corundum (alumina), point defect As_O, charge 0, spin 1/2, about C2 symmetry, nucleus: O with 4 Al at 1.80 to 2.17 Å, 2.82 Å from the atom with the most spin, mean of 2 alike by hybrid DFT (HSE06) → net p spin on the atom (in its PAW sphere) 0.008 electrons
β-silicon nitride [P63/m], B_Si–O_N pair, charge -1, spin 1/2, on the N site with 3 Si at a mean 1.74 Å, about C1 symmetry, nucleus: N with 1 B at 1.54 Å and 2 Si at 1.70 to 1.71 Å, 1.54 Å from the atom with the most spin by hybrid DFT (HSE06) (remark: this charge is never the stable one) → net p spin on the atom (in its PAW sphere) 0.006 electrons
orthorhombic hafnium oxide [Pca21], v_Hf–v_O pair, charge -3, spin 1/2, on the O site with 3 Hf at a mean 2.10 Å, about C1 symmetry, nucleus: O with 4 Hf at 2.11 to 2.30 Å, 2.22 Å from the atom with the most spin by hybrid DFT (HSE06) (remark: the electron may be partly the host's own) → net p spin on the atom (in its PAW sphere) 0.020 electrons
α-quartz silica, point defect As_Si, charge 0, spin 1/2, about C2 symmetry, nucleus: O with 1 Si at 1.63 Å and 1 As at 1.74 Å, 1.74 Å from the atom with the most spin, mean of 2 alike by hybrid DFT (HSE06) (remark: this charge is never the stable one) → net p spin on the atom (in its PAW sphere) 0.032 electrons
monoclinic zirconia, point defect As_Zr, charge 0, spin 1/2, about C1 symmetry, nucleus: O with 1 As at 2.15 Å and 3 Zr at 2.18 to 2.33 Å, 2.15 Å from the atom with the most spin by hybrid DFT (HSE06) (remark: this charge is never the stable one) → net p spin on the atom (in its PAW sphere) 0.146 electrons